Calculated properties

| Compound | Case | Method | Remark | Result |
|---|---|---|---|---|
| ZrCp2Me2 adsorbed on α-cristobalite SiO2(101) with 4.9 single silanols per nm² | molecular adsorption, coverage 0.61 nm⁻² | ωB97M-V//r2SCAN+rVV10 | the same calculation in r2SCAN+rVV10 missed its lab check | electronic adsorption energy ΔE_ads, exothermic negative -0.92 eV |
| MeOH adsorbed on amorphous HfO2 with 6.7 OH per nm² | molecular adsorption, coverage 0.84 nm⁻² | HSE06-D3//r2SCAN+rVV10 | not checked against measurements; one small patch, and a learned potential made the glass | electronic adsorption energy ΔE_ads, exothermic negative -1.05 eV |
| atomic Cl adsorbed on bare Si(111), with adatoms and rest atoms (2×2) | coverage 0.65 per nm² | HSE06-D3//r2SCAN+rVV10 | the same calculation in r2SCAN+rVV10 missed its lab check; the gap nearly closes, so it's sensitive to the cell and method | electronic adsorption energy ΔE_ads, exothermic negative -4.06 eV; energy of adsorption from half an isolated Cl2 molecule -2.74 eV |
| AlCl3 adsorbed on chlorinated α-Al2O3(0001), with 5.1 terminal Cl and 5.1 bridging OH per nm² | coverage 0.73 per nm², intact | RPBE-D3//r2SCAN+rVV10 | not checked against measurements; counts from the monomer, though the vapour can be largely dimers | electronic adsorption energy ΔE_ads, exothermic negative -0.44 eV |